According to rev-vdW-DF2, the CH3C(CH3)NH adsorbate on Mo(321) has a zero-point energy change on adsorption of 0.01 eV, a net Bader charge on the adsorbate of -0.63 e, a work function change on adsorption (one adsorbate per 1.11 nm²) of -0.34 eV and a highest harmonic wavenumber of the adsorbate of 3319 cm-1.
At the rev-vdW-DF2 level, the CH2CHCHO adsorbate on Ru(0001) shows a zero-point energy change on adsorption of -0.02 eV, a net Bader charge on the adsorbate of -0.62 e, a work function change on adsorption (one adsorbate per 1.02 nm²) of -0.52 eV and a highest harmonic wavenumber of the adsorbate of 3064 cm-1.